Relaxed structures from a DFT study of an As vacancy near the interface of HfO2 on GaAs(110)

They can include metastable forms and reference structures, such as a clean host or a free molecule. Learned potentials proposed many of the starting structures, and made any amorphous part.

A periodic cell (As47Ga48H4Hf39O78, net moment 1 μB), relaxed in r2SCAN:
216
Lattice="11.3358 0 0 0 12.0234 0 -0.0142 0.5917 27.5038" pbc="T T T"
As 7.039 0.114 0
Ga 8.205 2.273 0.101
As 1.232 0.105 0.307
As 6.889 4.368 0.293
Ga 2.811 2.044 0.446
As 1.306 4.038 0.44
Ga 8.684 10.369 0.466
Ga 8.5 6.157 0.628
Ga 2.637 10.147 0.572
As 1.258 8.083 0.712
As 7.326 8.309 0.657
Ga 2.598 6.039 0.794
Ga 5.83 0.174 2.201
As 9.802 2.162 2.213
Ga 0.002 0.213 2.407
As 4.282 2.106 2.432
Ga 5.646 4.161 2.417
As 4.294 10.225 2.376
Ga 11.298 4.069 2.47
As 4.299 6.192 2.503
Ga 5.685 8.222 2.506
As 9.939 6.123 2.574
As 9.942 10.233 2.554
Ga 11.241 8.185 2.698
Ga 8.497 2.134 4.318
As 7.06 0.145 4.362
As 1.419 0.185 4.439
As 1.45 4.126 4.432
As 7.058 4.123 4.44
Ga 2.855 10.211 4.409
Ga 2.904 2.134 4.463
Ga 8.457 6.127 4.513
Ga 2.844 6.159 4.492
As 7.085 8.169 4.509
Ga 8.479 10.196 4.502
As 1.453 8.18 4.562
Ga 5.667 0.137 6.381
As 9.909 2.146 6.363
Ga 0.015 4.135 6.422
As 4.232 10.17 6.45
Ga 0.005 0.155 6.461
As 4.255 2.133 6.507
Ga 5.668 4.133 6.471
As 4.258 6.141 6.502
As 9.92 6.139 6.483
Ga 0.001 8.151 6.534
Ga 5.654 8.164 6.49
As 9.933 10.162 6.487
Ga 8.497 2.142 8.378
As 1.425 4.136 8.436
As 7.102 12.14 8.372
Ga 2.823 2.123 8.51
As 7.07 4.133 8.489
Ga 2.85 6.136 8.516
Ga 8.5 6.131 8.482
As 1.423 8.123 8.527
As 7.084 8.151 8.487
Ga 8.527 10.14 8.49
Ga 2.8 10.162 8.46
As 1.385 12.165 8.515
Ga 5.645 12.127 10.328
As 9.914 2.139 10.398
Ga 0.03 4.127 10.432
As 4.243 2.103 10.533
Ga 5.635 4.131 10.503
As 9.885 6.103 10.504
As 4.247 6.15 10.541
Ga 5.632 8.175 10.462
As 10.005 10.095 10.484
As 4.184 10.158 10.475
Ga 0.038 8.059 10.552
Ga 0.002 12.167 10.568
As 7.261 12.114 12.191
Ga 8.436 2.288 12.336
As 1.526 4.097 12.399
Ga 8.321 6.121 12.424
As 6.992 8.183 12.48
Ga 8.61 10.043 12.461
Ga 2.751 10.135 12.509
Ga 2.919 2.038 12.643
As 6.901 4.125 12.588
As 1.451 8.058 12.578
Ga 2.967 6.084 12.67
As 1.355 12.157 12.676
Ga 5.875 11.199 13.835
As 9.985 2.341 14.236
Ga 11.322 4.496 14.208
As 9.684 6.258 14.406
Ga 11.185 8.2 14.43
Ga 5.591 8.126 14.55
As 3.935 10.189 14.615
Ga 11.104 12.244 14.648
As 9.787 10.194 14.652
Ga 5.583 3.885 14.812
As 4.239 6.083 14.795
H 8.967 2.349 15.358
O 1.128 5.045 15.511
O 6.359 11.882 15.523
H 6.569 8.526 15.704
Hf 4.748 1.181 15.84
O 7.12 4.256 16.019
O 0.388 8.053 16.319
O 0.112 0.793 16.479
Hf 8.363 5.761 16.752
Hf 1.602 6.307 16.855
O 3.252 1.418 17.079
O 8.653 7.979 17.21
O 9.162 3.962 17.325
Hf 10.224 9.155 17.317
O 6.021 1.353 17.373
O 6.541 6.413 17.428
Hf 6.995 11.48 17.459
O 3.268 7.553 17.639
O 2.574 10.751 17.574
Hf 10.492 2.485 17.685
Hf 7.138 3.009 17.681
O 2.94 4.969 17.735
O 8.852 10.74 17.703
O 5.178 3.835 17.835
O 8.699 1.479 17.879
Hf 1.366 12.268 17.978
O 0.301 5.627 18.122
Hf 4.679 6.01 18.056
O 5.641 10.209 18.123
O 1.216 2.538 18.152
Hf 3.284 3.091 18.395
Hf 3.657 9.415 18.445
O 11.264 10.563 18.645
O 8.738 6.063 18.762
Hf 7.413 7.654 18.974
O 10.665 8.049 19.034
O 10.951 1.04 19.141
O 5.29 7.728 19.309
O 7.25 11.902 19.447
Hf 9.366 11.852 19.448
O 7.218 3.352 19.692
O 10.51 3.534 19.683
Hf 10.569 6.062 19.677
O 2.073 0.767 19.87
O 2.107 9.116 19.872
O 4.427 2.17 20.018
O 4.912 5.234 20.003
O 7.765 9.32 19.965
O 2.317 3.792 20.073
O 4.122 10.457 20.226
Hf 0.803 2.443 20.434
Hf 0.132 9.293 20.374
Hf 6.236 10.506 20.513
O 7.255 6.837 20.845
O 8.975 1.324 20.917
Hf 8.856 3.45 20.945
Hf 5.569 3.479 20.994
O 0.689 6.4 21.087
O 10.098 10.748 21.055
Hf 3.54 0.59 21.219
O 9.431 5.35 21.235
Hf 5.253 6.824 21.262
O 3.282 7.098 21.466
Hf 2.292 5.191 21.582
O 10.079 8.108 21.625
O 5.464 12.115 21.566
Hf 3.104 9.2 21.727
O 5.279 8.871 21.857
O 0.224 1.283 22.054
O 0.92 3.719 22.125
O 7.268 4.34 22.155
O 1.121 8.988 22.241
O 4.144 4.299 22.269
O 7.53 10.882 22.31
O 2.919 1.883 22.559
Hf 8.173 6.28 22.6
O 3.069 11.094 22.576
O 5.956 2.314 22.703
Hf 9.17 9.623 22.673
Hf 9.705 0.881 22.788
O 9.375 2.994 22.853
Hf 0.21 7.291 23.05
O 5.887 6.517 23.187
O 7.744 8.289 23.314
O 1.803 5.93 23.404
Hf 6.296 12.262 23.366
O 10.005 6.084 23.614
Hf 0.965 2.421 23.736
O 10.044 11.146 23.766
Hf 5.808 8.673 23.893
O 3.529 8.848 23.939
O 7.95 1.133 24.006
Hf 4.246 3.04 23.965
Hf 7.634 3.172 24.007
O 10.225 8.625 24.149
O 5.556 10.618 24.308
O 4.614 0.967 24.479
O 7.835 5.336 24.501
O 10.723 1.446 24.572
Hf 3.435 11.403 24.559
O 1.731 12.451 24.677
O 2.441 3.218 24.835
O 4.022 5.042 24.817
O 0.197 4.231 24.889
O 5.951 3.539 25.003
Hf 5.834 5.698 25.188
O 0.861 7.299 25.166
Hf 2.041 5.255 25.288
O 0.945 9.883 25.325
Hf 9.832 5.104 25.372
Hf 11.295 11.682 25.373
O 5.69 7.64 25.55
Hf 2.54 8.554 25.651
O 8.837 3.378 25.795
Hf 10.705 8.59 26.046
O 3.405 10.322 26.318
O 3.092 6.788 26.425
O 9.729 6.793 26.569
O 9.988 10.451 26.583
H 3.871 2.616 26.814
H 6.404 8.843 26.97

A periodic cell (As47Ga48H4Hf39O78, charge +1), relaxed in r2SCAN:
216
Lattice="11.3358 0 0 0 12.0234 0 -0.0142 0.5917 27.5038" pbc="T T T"
As 7.047 0.118 -0.001
Ga 8.205 2.277 0.12
As 1.255 0.115 0.288
As 6.899 4.384 0.29
Ga 2.842 2.054 0.422
As 1.33 4.043 0.434
Ga 8.69 10.385 0.496
Ga 8.502 6.175 0.639
Ga 2.658 10.163 0.586
As 1.288 8.091 0.718
As 7.339 8.328 0.656
Ga 2.621 6.037 0.804
Ga 5.849 0.181 2.204
As 9.823 2.175 2.194
Ga 0.028 0.23 2.383
As 4.31 2.117 2.401
Ga 5.664 4.175 2.414
As 4.313 10.238 2.386
Ga 11.318 4.083 2.46
As 4.322 6.206 2.499
Ga 5.701 8.236 2.504
As 9.966 6.139 2.558
As 9.972 10.252 2.558
Ga 11.261 8.202 2.703
Ga 8.524 2.145 4.301
As 1.451 0.204 4.392
As 7.097 0.153 4.351
Ga 2.935 2.152 4.426
As 1.478 4.142 4.411
As 7.1 4.143 4.409
Ga 2.879 10.226 4.425
Ga 8.493 6.145 4.498
Ga 2.87 6.178 4.487
As 7.119 8.182 4.489
Ga 8.509 10.205 4.505
As 1.477 8.195 4.561
As 9.934 2.155 6.336
Ga 5.716 0.144 6.372
Ga 0.033 0.164 6.392
As 4.326 2.154 6.433
Ga 0.044 4.143 6.4
Ga 5.709 4.163 6.425
As 4.309 6.173 6.479
As 9.947 6.15 6.468
Ga 0.03 8.166 6.539
Ga 5.707 8.201 6.476
As 4.275 10.188 6.462
As 9.967 10.178 6.484
Ga 8.504 2.15 8.343
Ga 2.913 2.107 8.409
As 1.484 4.115 8.38
As 7.127 12.145 8.387
As 1.451 12.177 8.378
As 7.084 4.144 8.456
Ga 2.878 6.129 8.47
Ga 8.509 6.169 8.456
As 1.489 8.143 8.514
As 7.147 8.219 8.472
Ga 2.853 10.18 8.486
Ga 8.64 10.207 8.543
As 9.962 2.162 10.305
Ga 0.046 4.168 10.344
Ga 5.645 12.109 10.333
Ga 5.577 4.055 10.425
As 10.028 6.187 10.38
Ga 5.672 8.182 10.426
As 4.163 2.019 10.528
As 4.294 6.136 10.492
As 10.215 10.287 10.524
Ga 0.334 0.393 10.551
Ga 0.137 8.183 10.55
As 4.191 10.146 10.587
Ga 2.132 1.517 12.016
As 7.269 12.088 12.216
Ga 8.625 2.144 12.329
As 1.495 3.974 12.294
As 7.151 4.078 12.329
Ga 8.547 6.13 12.281
As 7.191 8.13 12.333
Ga 8.742 10.095 12.446
Ga 2.939 5.976 12.536
As 1.507 8.039 12.63
Ga 2.997 10.002 12.834
Ga 6.022 11.133 13.961
Ga 0.068 4.479 14.147
As 2.529 12.16 14.063
As 10.221 2.23 14.199
Ga 5.998 4.486 14.38
As 9.719 6.168 14.394
Ga 5.963 7.612 14.374
Ga 11.183 8.142 14.439
As 9.936 10.234 14.643
As 4.184 5.912 14.694
As 4.479 9.524 14.758
Ga 0.124 12.182 14.752
H 9.216 2.097 15.337
H 7.19 7.124 15.306
O 1.237 5.15 15.392
O 6.328 11.869 15.604
O 7.013 4.197 15.908
O 0.35 8.031 16.352
O 11.313 0.77 16.609
Hf 4.296 11.913 16.575
Hf 8.28 5.745 16.712
Hf 1.49 6.28 16.887
O 8.585 7.993 17.219
O 3.053 1.283 17.335
O 8.99 3.891 17.303
Hf 10.19 9.137 17.332
O 5.775 1.304 17.43
Hf 7.165 11.739 17.446
O 6.467 6.332 17.496
O 2.705 10.809 17.489
Hf 6.885 2.963 17.622
O 3.189 7.514 17.609
O 8.462 1.401 17.734
Hf 10.333 2.423 17.696
O 5.041 3.851 17.826
O 2.826 4.954 17.767
O 5.345 10.588 17.79
O 8.909 10.747 17.779
O 0.125 5.5 18.022
Hf 4.584 5.972 18.064
Hf 1.26 12.261 18.067
O 1.055 2.511 18.218
Hf 3.18 3.047 18.403
Hf 3.672 9.321 18.482
O 8.681 6.04 18.732
O -0.004 10.481 18.68
Hf 7.369 7.625 18.96
O 10.62 7.976 19.033
O 10.78 0.991 19.172
O 5.219 7.822 19.25
O 7.202 11.845 19.498
Hf 10.497 5.973 19.646
Hf 9.305 11.732 19.608
O 7.108 3.281 19.662
O 10.375 3.5 19.683
O 2.117 9.109 19.847
O 7.68 9.338 19.894
O 1.931 0.732 19.968
O 4.328 2.174 20.035
O 4.875 5.265 20.004
O 2.229 3.765 20.079
O 4.174 10.393 20.221
Hf 0.127 9.187 20.375
Hf 0.686 2.445 20.459
Hf 6.244 10.507 20.675
O 7.203 6.864 20.843
Hf 8.733 3.422 20.944
O 8.889 1.277 20.981
Hf 5.494 3.481 20.999
O 0.639 6.411 21.03
O 10.101 10.638 21.094
O 9.358 5.32 21.219
Hf 3.467 0.624 21.257
Hf 5.217 6.821 21.302
O 3.247 7.102 21.452
Hf 2.228 5.191 21.569
O 5.395 12.134 21.627
O 10.019 8.07 21.677
Hf 3.093 9.196 21.745
O 5.264 8.856 21.89
O 0.137 1.302 22.094
O 0.842 3.73 22.125
O 7.184 4.366 22.133
O 1.109 8.946 22.226
O 4.079 4.319 22.262
O 7.501 10.878 22.354
O 2.864 1.909 22.584
Hf 8.143 6.29 22.596
O 3.022 11.091 22.572
O 5.896 2.34 22.721
Hf 9.168 9.6 22.75
Hf 9.637 0.914 22.873
O 9.292 3.016 22.858
Hf 0.174 7.274 23.071
O 5.839 6.53 23.205
O 7.715 8.29 23.349
O 1.748 5.915 23.386
Hf 6.228 12.299 23.426
O 9.964 6.074 23.612
Hf 0.906 2.449 23.761
O 10.002 11.164 23.806
Hf 5.774 8.677 23.934
O 3.507 8.843 23.937
Hf 4.194 3.068 23.984
Hf 7.577 3.207 24.033
O 7.884 1.161 24.059
O 10.234 8.621 24.185
O 5.506 10.629 24.314
O 4.554 0.98 24.499
O 7.783 5.355 24.496
O 10.678 1.471 24.622
Hf 3.376 11.408 24.57
O 1.69 12.478 24.662
O 2.39 3.242 24.845
O 3.982 5.062 24.804
O 0.151 4.25 24.902
O 5.896 3.554 25.031
Hf 5.79 5.705 25.228
O 0.865 7.302 25.169
Hf 2.006 5.279 25.301
O 0.949 9.903 25.325
Hf 9.787 5.116 25.384
Hf 11.283 11.694 25.405
O 5.653 7.648 25.582
Hf 2.538 8.559 25.674
O 8.794 3.393 25.786
Hf 10.721 8.599 26.094
O 3.409 10.331 26.316
O 3.096 6.788 26.424
O 9.731 6.808 26.571
O 10.002 10.451 26.608
H 3.88 2.63 26.767
H 6.425 8.89 26.965

A periodic cell (As47Ga48H4Hf39O78, charge +1), relaxed in r2SCAN:
216
Lattice="11.3358 0 0 0 12.0234 0 -0.0142 0.5917 27.5038" pbc="T T T"
As 7.046 0.112 -0.003
Ga 8.207 2.267 0.116
As 1.247 0.111 0.298
As 6.898 4.373 0.286
Ga 2.832 2.052 0.436
As 1.319 4.042 0.436
Ga 8.69 10.377 0.491
Ga 8.502 6.165 0.637
Ga 2.659 10.16 0.575
As 1.29 8.085 0.714
As 7.337 8.319 0.658
Ga 2.623 6.03 0.8
Ga 5.846 0.184 2.204
As 9.819 2.174 2.207
Ga 0.023 0.226 2.406
As 4.298 2.116 2.419
Ga 5.66 4.171 2.417
As 4.312 10.239 2.375
Ga 11.313 4.083 2.473
As 4.319 6.203 2.505
Ga 5.7 8.235 2.511
As 9.955 6.137 2.568
As 9.964 10.249 2.56
Ga 11.257 8.198 2.702
Ga 8.518 2.152 4.317
As 1.441 0.205 4.433
As 7.084 0.164 4.357
As 1.471 4.146 4.428
As 7.082 4.144 4.425
Ga 2.878 10.232 4.412
Ga 2.925 2.154 4.453
Ga 8.478 6.149 4.513
Ga 2.863 6.179 4.494
As 7.108 8.19 4.506
Ga 8.501 10.216 4.511
As 1.476 8.201 4.557
Ga 5.698 0.164 6.381
As 9.938 2.173 6.354
Ga 0.036 4.165 6.421
Ga 5.685 4.161 6.447
As 4.266 10.196 6.445
Ga 0.03 0.179 6.457
As 4.282 2.156 6.489
As 4.281 6.175 6.501
As 9.948 6.17 6.475
Ga 0.026 8.185 6.532
Ga 5.687 8.19 6.494
As 9.958 10.189 6.492
Ga 8.533 2.169 8.371
As 1.463 4.173 8.423
As 7.106 4.164 8.45
As 7.146 12.164 8.365
Ga 2.847 2.153 8.485
Ga 2.858 6.187 8.508
Ga 8.539 6.159 8.479
As 1.441 8.185 8.529
As 7.124 8.182 8.492
Ga 2.846 10.203 8.459
Ga 8.567 10.173 8.507
As 1.417 12.192 8.501
Ga 5.706 12.191 10.322
As 9.984 2.185 10.374
Ga 5.603 4.166 10.398
As 4.259 2.126 10.494
Ga 0.154 4.129 10.472
As 9.989 6.128 10.473
As 4.27 6.21 10.526
Ga 0.036 8.142 10.544
Ga 5.655 8.236 10.453
As 4.212 10.216 10.487
As 9.978 10.177 10.548
Ga 0.045 12.202 10.56
Ga 8.524 2.235 12.307
As 7.174 12.22 12.301
As 1.7 3.997 12.431
As 7.083 4.188 12.356
Ga 8.439 6.249 12.358
As 7.033 8.245 12.462
Ga 2.692 10.154 12.48
Ga 8.529 10.169 12.528
Ga 2.97 6.097 12.636
As 1.438 8.06 12.579
As 1.402 12.215 12.66
Ga 3.265 1.868 12.79
Ga 5.353 12.209 13.861
Ga 0.087 4.526 14.137
As 10.06 2.366 14.233
Ga 6.011 4.689 14.437
As 9.701 6.22 14.422
Ga 11.162 8.205 14.422
Ga 5.689 8.355 14.517
As 4.048 10.209 14.455
Ga 11.126 12.227 14.609
As 9.774 10.207 14.684
As 4.296 6.276 14.781
H 9.015 2.398 15.331
O 1.241 5.193 15.393
O 6.258 11.876 15.569
H 6.611 8.579 15.759
O 7.059 4.2 15.904
O 0.385 8.068 16.325
O 0.047 0.733 16.499
Hf 4.357 11.895 16.665
Hf 8.372 5.682 16.789
Hf 1.502 6.305 16.887
O 8.662 7.898 17.223
O 3.043 1.284 17.263
Hf 10.224 9.102 17.339
Hf 7.229 11.705 17.32
O 9.012 3.852 17.355
O 6.534 6.315 17.431
O 5.803 1.254 17.505
O 2.725 10.797 17.536
O 8.479 1.359 17.585
Hf 10.364 2.37 17.631
Hf 6.891 2.926 17.601
O 3.199 7.513 17.626
O 2.841 4.959 17.749
O 5.047 3.827 17.759
O 5.368 10.533 17.782
O 8.944 10.697 17.77
O 0.102 5.515 17.985
Hf 4.619 5.966 17.991
Hf 1.269 12.234 18.024
O 1.055 2.494 18.177
Hf 3.18 3.042 18.361
Hf 3.685 9.296 18.504
O 0.024 10.456 18.68
O 8.689 5.998 18.798
Hf 7.393 7.608 18.951
O 10.652 7.95 19.044
O 10.768 0.959 19.097
O 5.258 7.792 19.215
O 7.234 11.813 19.418
O 7.127 3.241 19.63
Hf 9.311 11.684 19.592
O 10.402 3.484 19.674
Hf 10.53 5.945 19.659
O 1.94 0.724 19.928
O 4.931 5.243 19.947
O 2.136 9.086 19.864
O 7.72 9.319 19.878
O 4.323 2.171 19.996
O 2.227 3.764 20.044
O 4.194 10.378 20.221
Hf 0.699 2.431 20.434
Hf 0.15 9.169 20.383
Hf 6.271 10.508 20.621
O 7.225 6.863 20.84
O 8.91 1.255 20.947
Hf 8.751 3.404 20.921
Hf 5.51 3.461 20.959
O 0.662 6.4 21.029
O 10.123 10.622 21.093
Hf 3.478 0.605 21.223
O 9.392 5.294 21.235
Hf 5.235 6.783 21.279
O 3.269 7.076 21.434
Hf 2.242 5.173 21.559
O 5.419 12.137 21.574
O 10.038 8.053 21.678
Hf 3.118 9.175 21.753
O 5.282 8.827 21.866
O 0.153 1.283 22.068
O 0.862 3.708 22.108
O 7.199 4.351 22.103
O 4.104 4.318 22.224
O 1.13 8.927 22.236
O 7.52 10.872 22.309
O 2.886 1.894 22.553
Hf 8.161 6.271 22.586
O 3.044 11.083 22.555
O 5.91 2.33 22.693
Hf 9.18 9.582 22.742
Hf 9.651 0.891 22.845
O 9.301 2.988 22.833
Hf 0.189 7.259 23.076
O 5.857 6.509 23.189
O 7.729 8.278 23.341
O 1.762 5.896 23.38
Hf 6.239 12.287 23.384
O 9.978 6.062 23.619
Hf 0.921 2.428 23.744
O 10.009 11.148 23.798
Hf 5.787 8.658 23.91
O 3.518 8.827 23.93
O 7.893 1.14 24.031
Hf 4.212 3.058 23.952
Hf 7.592 3.188 24.014
O 10.245 8.609 24.183
O 5.52 10.616 24.276
O 4.572 0.971 24.474
O 7.797 5.333 24.482
O 10.689 1.454 24.597
Hf 3.394 11.401 24.555
O 1.701 12.463 24.651
O 2.41 3.224 24.821
O 3.995 5.05 24.783
O 0.166 4.229 24.894
O 5.907 3.536 25.007
Hf 5.804 5.69 25.212
O 0.876 7.287 25.166
Hf 2.02 5.259 25.294
O 0.954 9.89 25.322
Hf 9.802 5.098 25.384
Hf 11.289 11.68 25.396
O 5.668 7.633 25.563
Hf 2.547 8.548 25.67
O 8.803 3.374 25.775
Hf 10.725 8.586 26.092
O 3.415 10.327 26.303
O 3.106 6.775 26.419
O 9.735 6.795 26.569
O 10.005 10.441 26.602
H 3.873 2.632 26.784
H 6.418 8.878 26.969

A periodic cell (As47Ga48H4Hf39O78, charge +2, net moment 1 μB), relaxed in r2SCAN:
216
Lattice="11.3358 0 0 0 12.0234 0 -0.0142 0.5917 27.5038" pbc="T T T"
Ga 8.197 2.266 0.117
As 1.25 0.112 0.292
As 6.893 4.372 0.292
Ga 2.828 2.055 0.431
As 1.314 4.043 0.435
Ga 8.679 10.381 0.478
Ga 8.488 6.171 0.63
As 7.328 8.326 0.65
Ga 2.654 10.158 0.578
As 1.29 8.084 0.72
Ga 2.618 6.029 0.801
Ga 5.836 0.192 2.192
As 9.809 2.181 2.186
Ga 0.011 0.236 2.38
As 4.294 2.126 2.412
Ga 5.65 4.181 2.411
As 4.306 10.247 2.376
Ga 11.293 4.093 2.453
As 4.315 6.214 2.497
Ga 5.692 8.246 2.497
As 9.956 10.26 2.542
As 9.944 6.149 2.559
Ga 11.243 8.21 2.692
As 7.08 0.178 4.342
Ga 8.507 2.167 4.284
As 1.431 0.222 4.398
Ga 2.912 2.171 4.431
As 1.456 4.161 4.4
As 7.079 4.159 4.414
Ga 2.861 10.248 4.398
Ga 2.838 6.196 4.462
Ga 8.469 6.167 4.497
As 1.461 8.22 4.549
As 7.1 8.205 4.492
Ga 8.491 10.228 4.481
As 9.925 2.196 6.317
Ga 0.016 0.2 6.399
Ga 5.689 0.185 6.353
Ga 0.026 4.185 6.384
Ga 5.671 4.194 6.419
As 4.26 10.223 6.43
As 4.281 2.178 6.462
As 4.264 6.193 6.455
As 9.942 6.194 6.46
Ga 0.018 8.21 6.523
Ga 5.655 8.205 6.454
As 9.943 10.209 6.463
Ga 8.475 2.229 8.291
As 7.128 12.199 8.348
As 1.401 0.192 8.435
Ga 2.851 2.169 8.444
As 1.48 4.193 8.369
As 7.072 4.22 8.437
Ga 2.85 10.239 8.441
Ga 8.502 10.161 8.431
Ga 2.872 6.205 8.46
Ga 8.539 6.21 8.46
As 1.48 8.211 8.505
As 7.066 8.192 8.464
As 9.932 2.266 10.257
Ga 5.715 12.215 10.325
Ga 11.164 12.195 10.317
Ga 0.113 4.191 10.356
Ga 5.616 4.207 10.423
As 10.052 6.212 10.422
As 9.944 10.1 10.427
As 4.255 2.151 10.486
As 4.265 6.233 10.499
Ga 5.651 8.246 10.463
As 4.235 10.266 10.496
Ga 0.163 8.208 10.555
As 7.398 12.207 12.168
Ga 8.603 2.328 12.265
Ga 8.52 6.252 12.293
Ga 2.689 1.929 12.378
As 1.571 4.153 12.352
As 7.113 4.234 12.361
Ga 2.714 10.478 12.449
As 0.993 12.215 12.428
As 7.075 8.223 12.452
Ga 8.65 10.099 12.491
Ga 2.991 6.168 12.593
As 1.583 8.24 12.666
Ga 5.94 12.002 13.96
As 3.627 12.268 14.128
As 10.044 2.42 14.245
Ga 0.057 4.568 14.162
As 9.715 6.273 14.401
Ga 11.222 8.225 14.448
Ga 6.145 4.844 14.478
Ga 6.103 7.629 14.608
As 9.767 10.189 14.698
Ga 11.022 12.254 14.656
As 4.17 6.116 14.778
H 8.94 2.55 15.271
O 1.255 5.16 15.406
O 6.362 11.366 15.611
H 6.233 8.68 15.738
O 7.079 4.16 15.944
O 0.407 8.05 16.343
O 0.075 0.727 16.508
Hf 4.369 11.913 16.703
Hf 8.361 5.694 16.761
Hf 1.529 6.28 16.904
O 8.646 7.918 17.218
O 5.88 1.219 17.292
O 3.11 1.242 17.42
O 9.035 3.848 17.355
O 6.521 6.314 17.444
Hf 10.247 9.078 17.365
Hf 7.266 11.63 17.395
O 2.762 10.747 17.454
O 8.505 1.337 17.618
Hf 6.937 2.915 17.609
O 3.225 7.494 17.628
Hf 10.381 2.371 17.683
O 5.077 3.787 17.811
O 2.862 4.942 17.769
O 5.381 10.499 17.849
O 9.002 10.694 17.815
O 0.136 5.498 18.01
Hf 4.633 5.944 18.041
Hf 1.285 12.196 18.047
O 1.078 2.465 18.201
Hf 3.198 3.039 18.416
Hf 3.708 9.276 18.523
O 0.095 10.422 18.674
O 8.699 5.999 18.776
Hf 7.396 7.598 18.962
O 10.791 0.927 19.122
O 10.647 7.939 19.053
O 5.256 7.777 19.245
O 7.233 11.811 19.449
Hf 9.318 11.693 19.649
O 7.148 3.215 19.65
O 10.412 3.451 19.686
Hf 10.531 5.934 19.665
O 2.156 9.055 19.875
O 7.713 9.317 19.877
O 1.939 0.681 19.961
O 4.346 2.142 20.021
O 4.938 5.228 19.974
O 2.239 3.745 20.077
O 4.179 10.378 20.249
Hf 0.173 9.147 20.395
Hf 0.715 2.402 20.466
Hf 6.259 10.484 20.646
O 7.234 6.851 20.849
Hf 8.763 3.396 20.947
O 8.919 1.244 20.979
Hf 5.528 3.443 20.981
O 0.67 6.394 21.031
O 10.149 10.599 21.099
Hf 3.484 0.582 21.247
O 9.398 5.285 21.235
Hf 5.245 6.771 21.305
O 3.28 7.062 21.456
Hf 2.246 5.166 21.58
O 5.429 12.12 21.597
O 10.044 8.038 21.688
Hf 3.125 9.161 21.775
O 5.294 8.819 21.879
O 0.153 1.272 22.096
O 0.862 3.697 22.125
O 7.207 4.343 22.117
O 4.114 4.305 22.236
O 1.138 8.916 22.248
O 7.531 10.859 22.32
O 2.886 1.882 22.565
Hf 8.169 6.266 22.601
O 3.051 11.067 22.585
O 5.922 2.318 22.71
Hf 9.19 9.571 22.752
Hf 9.654 0.889 22.888
O 9.307 2.987 22.86
Hf 0.191 7.249 23.088
O 5.87 6.502 23.206
O 1.761 5.887 23.392
O 7.738 8.268 23.352
Hf 6.248 12.275 23.406
O 9.984 6.047 23.626
Hf 0.925 2.423 23.767
O 10.016 11.138 23.811
Hf 5.797 8.651 23.93
O 3.533 8.802 23.94
Hf 4.215 3.051 23.964
Hf 7.592 3.184 24.033
O 7.897 1.134 24.058
O 10.253 8.598 24.191
O 5.527 10.607 24.297
O 4.581 0.967 24.488
O 7.802 5.326 24.496
O 10.693 1.447 24.625
Hf 3.399 11.403 24.577
O 1.707 12.461 24.667
O 2.417 3.218 24.836
O 3.998 5.046 24.79
O 0.171 4.218 24.906
O 5.908 3.53 25.023
Hf 5.806 5.683 25.228
O 0.879 7.278 25.178
Hf 2.025 5.253 25.306
O 0.961 9.881 25.33
Hf 9.808 5.089 25.396
Hf 11.297 11.669 25.411
O 5.676 7.626 25.579
Hf 2.552 8.54 25.676
O 8.806 3.369 25.791
Hf 10.729 8.578 26.103
O 3.42 10.316 26.316
O 3.112 6.769 26.428
O 9.733 6.791 26.575
O 10.007 10.433 26.608
H 3.879 2.635 26.789
H 6.404 8.892 26.965
As 7.019 0.707 27.494
